D022 titanium trialuminide, at 1.5 gigapascals
functional: PBEsol
resistivity times mean free path, ρλ (in the basal plane): 13.98 10⁻¹⁶ Ω m²
resistivity times mean free path, ρλ (along c): 15.05 10⁻¹⁶ Ω m²

NbAl5 in P-3m1
functional: PBEsol
remark: without LO-TO splitting
top optical phonon: 362 cm⁻¹

orthorhombic Co4HfZrSi4 in Cmmm
functional: PBEsol
calculated band gap: 0.00 eV

rutile SnO2 in P42/mnm, -0.8% uniaxial strain along [001]
functional: PBEsol
lowest optical phonon at the zone centre (negative if imaginary): 101.7 cm⁻¹

tetragonal TiWRu2 in P4/mmm
functional: PBEsol
elastic Debye temperature: 412.2 K

hexagonal CaMgCuS3 in P-62m
functional: WC
remark: doubtful: it includes the strain energy of another functional's geometry
energy relative to the P-6 order: 6.138 meV/atom

SnGePCl, 2D sheet, biaxially strained in plane by +0.75%
functional: PBE
remark: doubtful: the k-points may have missed a band edge, or a crossing of bands
mean electron mass: 0.51 electron masses

NaBiS2 in R-3m, -0.8% biaxial strain in the (0001) plane
functional: LDA
mean electron mass: 0.22 electron masses

Ca5As3H in P63/mcm
functional: GLLB-SC
mean electron mass: 1.01 electron masses

YLuAl2O6 in I-42m
functional: MACE-MPA-0+D3(BJ) (machine-learned potential)
volume: 9.9 Å³ per atom

monoclinic SiGe in Cm, +2% equibiaxial strain in (001)
functional: r2SCAN+rVV10
calculated band gap: 0.54 eV
experimental value: Si0.5Ge0.5 (alloy, amorphous): optical gap 1.43 eV (film, hydrogenated a-Si,Ge:H, about 50 at.% Ge, magnetron sputtered, Tauc plot)

tetragonal W3MoO12 in P4/mmm, under uniaxial strain of -2% in the [001] direction
functional: PBEsol
lattice constant a: 7.618 Å
lattice constant c: 3.728 Å
density: 6.443 g/cm³
mean distance to the nearest neighbour: 1.883 Å
shortest distance from O to its first shell of neighbours: 1.864 Å
longest distance from O to its first shell of neighbours: 1.910 Å